* barium aluminum tantalate [P4/mmm, #123]: DFT-PBEsol enthalpy of formation -3.1 eV atom⁻¹
* cubic barium plumbate: SCAN (remark: doubtful: it includes the strain energy of another functional's geometry) enthalpy of formation -1.9 eV atom⁻¹
* zinc pyroarsenate [C2/m, #12]: DFT-PBE enthalpy of formation -1.2 eV atom⁻¹
* HfZrS4 [P3m1]: r2SCAN+rVV10 enthalpy of formation -1.9 eV atom⁻¹
* Eu2Ru6Co9Ga2 [R-3m, #166]: PBE+U enthalpy of formation 0.1 eV atom⁻¹
* YAl4N5 [R-3m]: DFT-PBE (remark: doubtful: it includes the strain energy of another functional's geometry) enthalpy of formation -1.1 eV atom⁻¹
* VHfCN [P4/mmm]: DFT-PBEsol enthalpy of formation -1.0 eV atom⁻¹
* ZrSnTe4 [P2/m]: MACE-MPA-0 (machine-learned potential) (remark: doubtful: it includes the strain energy of another functional's geometry) enthalpy of formation -0.5 eV atom⁻¹